crystal	space group	system	functional	remark	result	experiment
TiCu	Pnma, #62	(100) face, d_slab = 10.4 Å	GGA-PBE	-	computed band gap Eg 0.00 eV	-
aluminium arsenide (AlAs)	-	slab model of the (10-10) surface, ca. 14 Å thick	LDA	-	electron affinity (EA) 4.12 eV	-
InGa2AlP4	Cm, #8	-	GGA-PBEsol	-	mean atomic volume 21.4 Å3/atom	-
CaInAlO4	R3m, #160	-	GGA-PBE	doubtful: it includes the strain energy of another functional's geometry	E_f -2.31 eV per atom	-
dirhodium trioxide (Rh2O3)	R-3c, #167	(0001) face, d_slab = 9.4 Å	HSE06	-	computed band gap Eg 1.89 eV	bulk Rh2O3 (corundum, R-3c): optical gap = 1.22 eV (298 K, indirect, reflectance)
Ga2AlAs3	P3m1, #156	(11-20) face, d_slab = 6.1 Å	LDA	-	electron affinity (EA) 4.92 eV	-
cubic SrTiO3	Pm-3m	Lu substituting for Sr, 12.5% Lu	optB86b-vdW	-	computed max. energy gap near EF 2.002 eV; computed electronic gap between occupied and empty levels 0.000 eV	undoped SrTiO3 (Pm-3m): band gap = 3.2 eV (298 K)
lanthanum copper oxysulfide (LaCuOS)	P4/nmm, #129	(100) face, d_slab = 8.0 Å	PBEsol+U+D3	-	VBM depth below vacuum 4.28 eV	-
ordered Hf0.5Zr0.5S2	I-4m2, #119	(100) face, d_slab = 5.1 Å	r²SCAN	-	E_surf 0.30 J/m²	-
TiHfCN	P4mm, #99	-	LDA	doubtful: it includes the strain energy of another functional's geometry	E_f -1.58 eV per atom	-
Ga2Al2PN3	Fmm2	-	GGA-PBE	-	mean atomic volume 13.2 Å3/atom	-
Sb3Ga3Se6TeS2	-	2D sheet	PBE+D3(BJ)	doubtful: it includes the strain energy of another functional's geometry	ΔE_mix vs. isostructural 2D SbGaSe2Te and 2D SbGaSe2S -3.536 meV per atom	-
ordered Sb2Se0.5Te2.5	Cm, #8	-	GGA-PBE	without LO-TO splitting	ω_max(Γ) 170 cm^-1	-
orthorhombic TiNiSi	Pnma, #62	-	PET-OMat-S (machine-learned potential)	-	E_f -0.82 eV per atom	-
NaHg2	P6/mmm, #191	-	GGA-PBE	doubtful	density of electronic states g(E) within roughly 0.2 eV on either side of the Fermi level 0.381 states/eV per atom; average vF 8.454 10⁵ m/s	-
cesium strontium bromide (CsSrBr3)	Pnma, #62	(100) face, d_slab = 4.2 Å	HSE06@PBE	-	computed band gap Eg 4.87 eV	-
HfOTe	P3m1, #156	(11-20) face, d_slab = 3.5 Å	r²SCAN	doubtful: it includes the strain energy of another functional's geometry	E_surf 0.22 J/m²	-
SnSi2	Imma, #74	(110) face, 5.8-Å-thick slab passivated with hydrogen	GGA-PBE	-	VBM depth below vacuum 5.22 eV	-
ordered PtS0.5Se1.5	P3m1, #156	point defect Sb(Se) (site 3 of 3), doped with 16.7% antimony	LDA (VWN)	-	density of electronic states g(E) within roughly 0.4 eV on either side of the Fermi level 0.284 states/eV per atom	-
tungsten mononitride (WN)	P63mc, #186	(10-10) face, d_slab = 5.0 Å	GGA-PBE	doubtful	density of electronic states g(E) within roughly 0.4 eV on either side of the Fermi level 0.792 states/eV per atom	-
dipotassium monoxide (K2O)	P-3, #147	point defect Cl(O) (6-fold site), 1 in every 9 substituted	GGA-PBE	-	substitutional energy 0.01 eV	-
NbV	-	(010) film, about 14 Å thick ({110} on the underlying cubic axes), with W for the outermost V	GGA-PBE	-	nearest-neighbor distance averaged over all atoms 2.672 Å; thickness t measured between outermost atomic centres 11.68 Å; minimum distance d_min from a substitution site to any atom in the rest of the slab 2.677 Å	-
thortveitite-type manganese(II) pyrovanadate	-	(010) face, d_slab = 8.5 Å	r²SCAN	-	electron affinity (EA) 4.41 eV	Mn2V2O7 (phase not stated): electron affinity = 3.9 eV (film, n-type, undoped, UPS and optical gap)
cubic lanthanum aluminium oxide	-	-	BLYP	-	computed band gap Eg 3.71 eV	LaAlO3 (perovskite): band gap = 5.6 eV (d-state bandgap)
CV2	Pbcn, #60	-	LDA	-	density of electronic states g(E) within roughly 0.4 eV on either side of the Fermi level 0.614 states/eV per atom	-
ordered W0.5Mo0.5Si2	P4/mmm, #123	-	GGA-PBEsol	-	density of electronic states g(E) within roughly 0.4 eV on either side of the Fermi level 0.130 states/eV per atom	-
Cd4Se3Te	P3m1	under +2.4% of biaxial strain in the (0001) plane	GGA-PBE	-	length of lattice vector a 4.568 Å; length of lattice vector c 14.30 Å	-
NaSn5	P-421m, #113	point defect Sb(Sn) (9-fold site), 1 in every 20 substituted	r²SCAN	-	length of lattice vector a 6.376 Å; length of lattice vector c 8.866 Å; average bond length at the dopant site (9 nearest neighbors) 3.388 Å; volume change per atom -0.043 %	-
ordered Si0.5Ge0.5	P-6m2, #187	(11-20) face, 7.8-Å-thick slab passivated with hydrogen	r²SCAN	-	VBM depth below vacuum 4.91 eV	-
BaSrZrSnO6	Pmmm	-	rigid-ion Morse (force field)	-	shear modulus (VRH average) 95.18 GPa; E_VRH 239.8 GPa; ω_max(Γ) of the simulation cell 876.6 cm^-1; ν (Hill average) 0.260; isotropic aggregate VP 6.867 km/s; polycrystalline shear wave velocity 3.911 km/s	-
MgZn2S2Se	P3m1, #156	(11-20) face, d_slab = 7.9 Å	HSE06@PBE	-	computed band gap Eg 3.47 eV	-
PdNi3Si4	P21/m, #11	(010) face, d_slab = 3.4 Å	GGA-PBE	-	nearest-neighbor distance averaged over all atoms 2.217 Å; slab thickness between the outermost nuclei 1.976 Å; separation of the closest pair of atoms 2.192 Å	-